Simulation summary

formula  space group  system  functional  remark  result
zincblende GaAs  F-43m, No. 216  substitutional O impurity at the As site, charge 0, spin 1/2, about C3v symmetry, nucleus: As with 4 Ga at 2.45 to 2.51 Å, 4.57 Å from the atom with the most spin, mean of 6 alike  PBEsol on HSE06 geometries  this charge is never the stable one  arsenic-75 quadrupolar coupling constant C_Q 30.3 MHz; Voronoi spin population of the atom 0.009 electrons
amorphous ternary oxide containing indium and gallium in a mole ratio of 1 to 1  -  O atom (neighbours Ga at 1.92 Å (which has 5 O), In at 2.15 Å (6 O), In at 2.22 Å (6 O), In at 2.28 Å (6 O)), defect-free, melt-quenched sample 1, broadened by 1 eV, energy scale aligned to the experimental peak of ZnO  LAK with a full core hole on r2SCAN geometries  such values missed their lab check; a learned potential made the glass  X-ray absorption onset E_onset at the O K edge (0.25 Mb criterion) 531.77 eV; absorption-weighted mean photon energy ⟨E⟩ at the O K edge from 528 to 548 eV 538.53 eV; position of the 1st of 3 absorption peaks at the O K edge 533.8 eV; O K-edge XAS peak position (peak 2 of 3) 536.2 eV; energy of the 3rd of 3 absorption maxima at the oxygen K edge 539.7 eV
α-quartz SiO₂  P3₂21, No. 154  P–vacancy defect pair (P_Si–v_O), spin state with total moment 1 μB for defect charge +2 and 0 μB for defect charge +1, metastable form of the defect at charge +1  r²SCAN  such values missed their lab check  effective vibrational energy ħΩ of the charge +2 state along the +2/+1 configuration coordinate 45 meV; relaxation energy in charge state +1, from the equilibrium geometry of charge state +2 1.93 eV; HR factor, q = +1, starting at the q = +2 geometry 35; effective vibrational energy ħΩ of the charge +1 state along the +2/+1 configuration coordinate 50 meV; emission FWHM at 0 K for electron capture in charge state +2 0.82 eV
aqueous conversion of [WO2(C4H3O6)(OH)(H2O)]²⁻ (distorted octahedral, singlet, ligand bound by 1 alcohol O and 1 carboxyl O, protonated at alcohol O) to [WO2(C4H3O6)(OH)]²⁻ (octahedral, singlet, ligand bound by 1 alcohol O and 2 carboxyl O, protonated at alcohol O)  -  balanced by liquid water; ligand, in any protonation state: L-tartrate  LC-ωPBE-D3(BJ)/SMD//B3LYP-D4 with no outer waters  not checked against measurements  ΔG° at 25 °C -17.9 kJ mol⁻¹
reaction Si(CH3)3(N(CH3)2)* → Si(CH3)2(N(CH3)2)* + CH3* on W(110)  -  -  r2SCAN+rVV10//rev-vdW-DF2  not checked against measurements  Δ_rE for separately adsorbed species -1.79 eV
amorphous In-Ga-Zn oxide (In:Ga:Zn = 3:1:1)  -  In atom (neighbours O at 2.13, 2.14, 2.15, 2.18, 2.31 and 2.31 Å; nearest metal In at 3.19 Å; 4.79 Å from the defect) at an O vacancy (charge +1; the missing O was bonded to 4 In; nearest metals In at 1.9 Å, In at 2.1 Å, In at 2.3 Å, In at 2.8 Å and Zn at 3.8 Å)  r²SCAN  not checked against measurements; a learned potential made the glass; the structure isn't a minimum in HSE06; this method's Ga and In couplings were 30 to 70% too small in two measured radicals; the isotropic part lacks core polarization; this form is never the stable one in HSE06  isotropic hyperfine interaction with the indium-115 nucleus 58.5 MHz; ¹¹⁵In A-tensor principal value (smallest by absolute value) 55.7 MHz; ¹¹⁵In hyperfine coupling tensor principal component (intermediate in magnitude) 56.2 MHz; principal ¹¹⁵In hyperfine coupling constant of greatest magnitude 63.6 MHz
hydroxylated α-Al2O3(0001), with 15.3 bridging OH per nm²  -  C atom (bonded to 3 H and Ga; one of 3 alike) of intact adsorbed GaMe3, coverage 0.73 per nm²  PBEsol ΔSCF on r2SCAN+rVV10 geometries  its lab check passed, but had no case like this  C 1s XPS binding energy referred to the vacuum level of the surface before adsorption and calibrated to a single measured peak 288.09 eV
monoclinic ZrO₂, space group P21/c, doped with lead (3.12% of cation sites) and containing 1.56% compensating oxygen vacancies  -  0 GPa, Zr₃₁PbO₆₃ quasirandom supercell, single configuration  HSE06 on r2SCAN+rVV10 geometries  not checked against measurements  HOMO offset relative to the polar orthorhombic Pca2_1 phase, with levels aligned at the anions 0.09 eV; lowest unoccupied level relative to that of the polar Pca21 phase, aligned at the anions -0.03 eV
amorphous oxide with a metal composition of In:Ga:Zn = 1:1:2  -  O atom (bonded to 2 In and 2 Zn; 2.96 Å from the defect) at an O vacancy holding one H (charge +1; as H on metal; the missing O was bonded to 2 In and 2 Zn; nearest metals Zn at 1.8 Å, In at 2.1 Å, In at 2.3 Å, Zn at 2.5 Å and In at 3.1 Å)  r²SCAN  not checked against measurements; a learned potential made the glass; without the cell's charged background, about 0.2 eV higher per unit of positive charge; with the core hole its sign may differ  O 1s binding energy shift without final-state effects, relative to the O average in the defect-free film 0.31 eV; initial-state ΔBE(O 1s) vs. the same atom without the defect -0.03 eV
Cu(100) (clean surface)  -  ordered monolayer of the thiol C12H23F3S (R-SH → RS* + ½ H2, R = 12,12,12-trifluorododecyl), molecules packed at 4.51 per nm², 2 to a cell  BEEF-vdW on rev-vdW-DF2 geometries  not checked against measurements  work function of the bare surface 4.73 eV
c-Si  -  substitutional Au dopant, charge 0, spin 1/2, about C1 symmetry, nucleus: Si with 3 Si at 2.33 to 2.36 Å and 1 Au at 2.44 Å, with the most spin  DD-PBE0 on HSE06 geometries  not the lowest state that a search found; the ground state is unsure  Voronoi spin population of the atom 0.188 electrons
4H-SiC  P6₃mc, No. 186  interstitial O atom, 4H polytype, charge -1, spin 1/2, about Cs symmetry, nucleus: C with 4 Si at 1.88 to 1.89 Å, 4.47 Å from the atom with the most spin, mean of 2 alike  HSE06  this charge is never the stable one; probably depends on the cell's size  isotropic ¹³C hyperfine coupling constant 24.9 MHz; anisotropic ¹³C HFC A_aniso (A∥ = A_iso + 2A_aniso) 1.06 MHz; Voronoi spin population of the atom 0.013 electrons; spin-up minus spin-down s occupation in the atom's PAW sphere 0.004 electrons; PAW-sphere p spin population of the atom 0.005 electrons
Si₂N₂O  Cmc2₁, No. 36  missing N atom, total spin moment of 1 μB in the 0 charge state and 0 μB in the -1 charge state  r²SCAN  the same atoms are lower as another defect; this method missed its lab check  (0/-1) defect level above the top of the valence band 3.02 eV; (0/-1) defect level below the bottom of the conduction band 2.61 eV
amorphous HfO₂ surface with an F coverage of 6.7 nm⁻²  -  reaction Hf* + 4 F* + HI(g) → Hf vacancy + HfF3I(g) + HF(g) at a top Hf atom (originally bonded to 5 F and 1 O), 1.19 nm^2 surface supercell  HSE06-D3(BJ)//r2SCAN+rVV10  r2SCAN+rVV10 missed its lab check on which materials etch; one patch of a glass that a learned potential made; the surface is metastable, as it has a lower form  energy of the overall reaction per atom removed 4.20 eV
the 180° domain wall on (100) in polar orthorhombic (Pca21) ZrO2  -  with the tetragonal pattern kept and the polar layers in register, strained across the polar axis by 0% along a and +1.5% along b  HSE06 on r2SCAN+rVV10 geometries  not checked against measurements  domain wall energy 138 mJ/m²; E_m of the whole wall for one step, with O retained in its cation tetrahedron 79.7 mJ/m²
gaseous MoH(CO)3  -  name: tricarbonylhydridomolybdenum  ωB97M-V//ωB97X-D3(BJ)  -  ΔE for cation relaxation from the neutral equilibrium structure -1.07 eV; anion relaxation energy (E_relaxed − E_neutral geometry) -0.62 eV
bare Ru(0001)  -  reaction EtOH → OEt* + H* (by O-H scission; EtOH = ethanol), 1.01 nm² cell  RPBE//r2SCAN+rVV10  r2SCAN+rVV10 missed its lab check on barriers  activation barrier relative to the adsorbed state 0.86 eV; TS energy relative to separated reactants 0.89 eV
interstitial H in non-crystalline Ga-Zn oxide of metal ratio Ga:Zn = 1:2  -  -  HSE06  a learned potential made the glass; not checked against measurements; the RPA puts such levels lower in energy; some of its traps are shallow in r2SCAN, and may ionise in a larger cell  standard deviation of the ε(+1/-1) transition level across defect sites 0.16 eV; σ of ε(+1/-1) over sites, after any downhill hop at each charge 0.17 eV
wurtzite ZnO  P6₃mc, No. 186  substitutional Ag impurity at the Zn site, charge +1, spin 1, about Cs symmetry, nucleus: O with 4 Zn at 1.95 to 1.98 Å, 5.1 Å from the atom with the most spin, mean of 2 alike  r2SCAN on HSE06 geometries  -  ¹⁷O quadrupolar coupling constant C_Q -0.55 MHz; Voronoi spin population of the atom 0.025 electrons
melt-quenched amorphous InGaZnO₄ (quench rate 3 K/ps)  -  O atom (bonded to 1 In, 2 Ga and 1 Zn; 3.48 Å from the defect) at interstitial H (charge +1; as a hydroxyl; nearest metals Zn at 2.4 Å, Zn at 2.4 Å, In at 2.5 Å, Ga at 2.6 Å and Ga at 2.9 Å)  r²SCAN  such values missed their lab check; a learned potential made the glass; includes a lasting rearrangement of the glass  ¹⁷O NMR quadrupolar coupling parameter C_Q 2.02 MHz; electric field gradient asymmetry parameter 0.63
aqueous process that converts HBr + Zn(OH)(OZn(OH)(H₂O)₂)(H₂O)₂ to ZnBr(OH)(H₂O)₂ + Zn(OH)₂(H₂O)₂  -  1 M in pure H2O, no dissociation, no explicit solvent waters  ωB97M-V/C-PCM//B3LYP-D4  checked against only a few measurements  change in Gibbs energy on reaction at 25 °C -47.3 kJ mol⁻¹
single gas-phase pair of neutral Mn and Ga atoms  -  lowest-energy state found, with respect to the isolated atoms  scalar-relativistic CCSD(T)  not checked against measurements  energy relative to the separated atoms at R = 0.25 Å 8258.6 eV; energy relative to the separated atoms at R = 0.3 Å 5355.8 eV; energy relative to the separated atoms at R = 0.35 Å 3675.9 eV; energy relative to the separated atoms at R = 0.4 Å 2551.3 eV; energy relative to the separated atoms at R = 0.45 Å 1753.8 eV; energy relative to the separated atoms at R = 0.5 Å 1235.5 eV
single gas-phase pair of neutral Ti and Xe atoms  -  lowest state found, head-on (180° c.m. scattering), c.m. energies  scalar-relativistic r2SCAN  not checked against measurements; r2SCAN's free Ti atom has a configuration that isn't the lowest in CCSD(T)  minimum interatomic separation R_min in a collision at 1 eV 2.396 Å; minimum interatomic separation R_min in a collision at 3 eV 2.130 Å; minimum interatomic separation R_min in a collision at 10 eV 1.809 Å; minimum interatomic separation R_min in a collision at 30 eV 1.498 Å; minimum interatomic separation R_min in a collision at 100 eV 1.159 Å
aqueous [Zn(SO4)(OH)(H2O)4]⁻  -  octahedral, singlet, ligand bound by 1 sulfuryl O; ligand, in any protonation state: sulfate  ωB97M-V/SMD//B3LYP-D4 with 12 explicit outer waters  -  sum of IAO charges on the outer-shell water molecules -0.28 e